Calculated properties

[GGA-PBEsol] intermetallic Au₄In in I4/m: density of states within about 0.2 eV of the Fermi energy = 0.294 states/eV per atom, isotropic shear modulus μ (Hill approximation) = 22.03 GPa, isotropic Young's modulus in the Voigt–Reuss–Hill (VRH) scheme = 62.95 GPa, elastic stiffness constant C11 = 166.8 GPa, elastic stiffness constant C12 = 130.2 GPa, elastic stiffness constant C13 = 140.9 GPa
[vdW-DF2] Ti2TlN in R3m: density of states within about 0.2 eV of the Fermi energy = 0.628 states/eV per atom, avg. Fermi velocity vF = 2.420 10⁵ m/s
[HSE06] Al₂Hg₂SeTe₃ in C2: density of states within about 0.2 eV of the Fermi energy = 0.322 states/eV per atom
[MS-PBEl] Hf2C3 in Cmcm, on the lattice of Hf2B3: density of states within about 0.2 eV of the Fermi energy = 0.251 states/eV per atom